When an O atom (bonded to 1 In, 1 Ga and 1 Zn; 3.18 Å from the defect) at interstitial H (charge -1; as a hydroxyl; nearest metals Zn at 2.4 Å, In at 2.6 Å, In at 3.0 Å, Ga at 3.2 Å and Ga at 3.2 Å) in a-InGaZnO4 at a low density of 5.24 g/cm³ is calculated with HSE06 on r²SCAN geometries (remark: such values missed their lab check; a learned potential made the glass; metals trap two of the electrons, and in HSE06 such forms are almost never as stable as charge +1; includes a lasting rearrangement of the glass), the nuclear quadrupole coupling constant C_Q of ¹⁷O is 5.40 MHz.